[r2SCAN+SOC] Zr6PdSe2 (P-62m) (remark: doubtful: it includes the strain energy of another functional's geometry): formation enthalpy = -0.82 eV/atom
[MS-B86bl] ScAgZn2 (F-43m) (remark: doubtful: it includes the strain energy of another functional's geometry): formation enthalpy = -0.29 eV/atom
[r2SCAN-L] Sr2PtZn intermetallic (Amm2, no. 38) (remark: doubtful: it includes the strain energy of another functional's geometry): formation enthalpy = -0.64 eV/atom
[DFT (LDA)] Au6Cu7 intermetallic (R-3m, no. 166) (remark: doubtful: it includes the strain energy of another functional's geometry): formation enthalpy = 0.01 eV/atom
[BLYP] Ti6In2N (P4/mmm): formation enthalpy = -0.52 eV/atom
[DFT-r2SCAN] VRh2Ga intermetallic (P4/mmm, no. 123): formation enthalpy = -0.58 eV/atom
[rVV10] Sb2SSe2 (R3m, no. 160), isolated sheet, number of layers: 1: formation enthalpy = -0.21 eV/atom
[DFT-HSE06] cesium platinum oxide (Cs4PtO4) (C2/m, no. 12) (remark: doubtful: it includes the strain energy of another functional's geometry): formation enthalpy = -0.97 eV/atom
[vdW-DF-C09] CaOCl (C2/m): formation enthalpy = -2.55 eV/atom
[vdW-DF-C09] In2BiSb3Te9 (Cm, no. 8) (remark: doubtful: it includes the strain energy of another functional's geometry): formation enthalpy = -0.18 eV/atom
[rev-vdW-DF2] TaNb2Al (P4/mmm) (remark: doubtful: it includes the strain energy of another functional's geometry): formation enthalpy = -0.15 eV/atom
[DFT-r2SCAN] SnZn2Se3S (Cm, no. 8): formation enthalpy = -0.66 eV/atom